DFT results

| crystal | symmetry | system | functional | remark | result | measured |
|---|---|---|---|---|---|---|
| α-cristobalite GeO2 | - | (100) surface plane, t_film = 7.4 Å | HSE06@PBE | - | computed E_g^dir 4.581 eV | bulk GeO2 (rutile, P42/mnm): band gap = 4.68 eV |
| MnHgSeTe | P3m1 | - | LDA | not the ground state; doubtful: it includes the strain energy of another functional's geometry | formation enthalpy -0.06 eV per atom | - |
| Bi2Sb4Se2Te7 | Cm, monoclinic | 2D form, number of layers: 1 | SevenNet-0+D3(BJ) (machine-learned potential) | - | formation enthalpy -0.14 eV per atom | - |
| RbMg4ScAs4 | P2/m | neutral Sc interstitial, 30-atom cell | HSEsol | - | computed largest energy gap near the Fermi level 0.746 eV; computed HOMO-LUMO energy gap ΔE_HL 0.000 eV | - |